According to an optimally tuned hybrid (PBE-based, with a spin-orbit correction), pyrite-type PtP2 (Pa-3) has a calculated excess of the least direct gap over the band gap, by the optimally tuned hybrid of 0.46 eV.
According to DFT (r2SCAN), tantalum cobalt boride (TaCoB) (P-62m) has a net moment of 0.00 μB/atom.
At the DFT (PBEsol) level, the Co-Ni-Cu compound CoNi2Cu2 (R-3m) shows a calculated band gap of 0.00 eV.
According to r²SCAN+DMFT at 600 K with a fixed double counting, paramagnetic, MgScV2MoN5 (P63mc) (double counting: fixed, bands: r2scan, kelvin: 600) has a paramagnet's gap by DMFT of 0.0 eV, a mass enhancement by DMFT of 1.48, an electronic heat capacity coefficient γ by DMFT, per formula unit of 12.1 mJ/(mol K²), a paramagnet's largest lasting local moment along one axis by DMFT of 0.41 μB and a largest instantaneous local moment along one axis by DMFT of 1.76 μB.
At the r²SCAN+rVV10 level, B2OS2 (P-3m1) (no spin) shows a shear modulus of 42.2 GPa and a Young's modulus of 101 GPa.
At the hybrid DFT (HSE06) level, thallium iron telluride (TlFeTe2) (C2/m) shows a calculated least direct gap of 1.19 eV and a calculated band gap with spin-orbit coupling of 0.82 eV. In experiments on TlFeTe2 (phase not stated), the band gap is 0.42 eV (electrical conductivity vs temperature).
At the hybrid DFT (HSE06) level, BaZr(BO3)2 (R-3c) shows a calculated least direct gap of 6.03 eV.
At the r²SCAN+DMFT at 600 K with a fixed double counting level, the Ti-Co-Rh-In compound Ti5Co8Rh2In5 (I4/m) (double counting: fixed, bands: r2scan, kelvin: 600) shows a magnetic ions' share of the states at the poorer edge of the gap by DMFT, taken as 0 if there is no gap or a wide band sets it of 0.00 %.
According to DFT (r2SCAN), molybdenum carbide (Mo7C2) (Cmc21) has an energy of formation of 0.00 eV/atom.
According to r²SCAN+rVV10, C19N (P-1) has an energy of formation of 0.04 eV/atom.
At the r²SCAN+U level, MgVO2 (P4/mmm) shows a bulk modulus of 177 GPa.
According to DFT (r2SCAN), the (001) surface plane of Fe-Mn-Sn compound Fe2MnSn (Cmcm) has a work function of 4.41 eV.
At the DFT (r2SCAN) level, iron scandium oxide (Fe3Sc5O12) (P-6m2) shows an energy of formation of -2.98 eV/atom.
According to r²SCAN+rVV10, AgInSe2 (R-3m) has a bulk modulus of 72 GPa. In the lab, AgInSe2 (chalcopyrite, I-42d) shows a bulk modulus of 42 GPa.
According to r²SCAN+rVV10, ScGaTe2Se (Pnma) has a density of 4.84 g/cm³, an energy above competing phases of 83 meV/atom and a cohesive energy of 4.00 eV/atom.
According to DFT (r2SCAN), the (112) surface of NaBaTaReO6 (P4/nmm) has a surface energy of 1.16 J/m2.
According to DFT (r2SCAN), the Sc-Nb-Pd compound ScNb2Pd (P4mm) has an energy of formation of -0.44 eV/atom.
At the DFT (r2SCAN) level, the Fe-Co compound FeCo3 (P4/mmm) shows a net moment of 2.16 μB/atom.
According to r²SCAN+U, Ni3TiO5 (P1) has a density of 5.75 g/cm³ and an energy above competing phases of 40 meV/atom.
At the DFT (r2SCAN) level, a ThAgSbO(112) slab (P4/nmm) shows a surface energy of 0.82 J/m2.
At the DFT (r2SCAN) level, lithium scandium oxide (LiSc2O3) (Cmmm) shows a density of 3.94 g/cm³, an energy above competing phases of 26 meV/atom, a cohesive energy of 6.24 eV/atom and a states at Fermi level of 0.21 per eV per atom.
According to r²SCAN+rVV10, Ag2S2O5 (C2) has an energy of formation of -0.93 eV/atom.
At the DFT (r2SCAN) level, TlCo2S2 (I4/mmm) (no spin) shows a density of 7.25 g/cm³, a cohesive energy of 3.77 eV/atom and a states at Fermi level of 1.623 per eV per atom.
According to DFT (r2SCAN), LiSi2BN4 (I-4) has a net moment of 0.00 μB/atom.
At the DFT (r2SCAN) level, Fe3Ge2Si (P6/mmm) shows a bulk modulus of 122 GPa.
According to hybrid DFT (HSE06), Cs2Na2Tc2O3(PO4)2 (R32) has a volume of 15.9 Å³/atom.
At the DFT (r2SCAN) level, lithium oxide (Li4O) (Pmmn) (remark: the magnetic order is undecided) shows a largest atomic moment of 0.03 μB, a magnetisation of 0.01 T and a size of the spin polarisation at Fermi level of 1 %.
According to r²SCAN+U+rVV10, copper aluminum oxide (CuAl2O4) (P42/mcm) has a bulk modulus of 136 GPa.
At the DFT (r2SCAN) level, strontium calcium molybdenum oxide (SrCaMoO5) (P21) shows a calculated least direct gap of 2.87 eV.
According to r²SCAN+rVV10, niobium nickel phosphide (Nb2Ni3P4) (P-3m1) has a net moment of 0.00 μB/atom.
At the a learned potential, on a structure that the potential relaxed and DFT didn't level, Bi2ZrO5 (Pnma) shows a volume by a learned potential, on a structure that it relaxed and DFT didn't of 15.90 Å³ per atom, a formation energy by a learned potential, on a structure that it relaxed and DFT didn't of -2.017 eV per atom and an energy above rivals by a learned potential, on a structure that it relaxed and DFT didn't of 150 meV per atom.
At the DFT (r2SCAN) level, the (10-10) surface of ThNi2Al3 (P6/mmm) (no spin) shows a surface energy of 1.57 J/m2.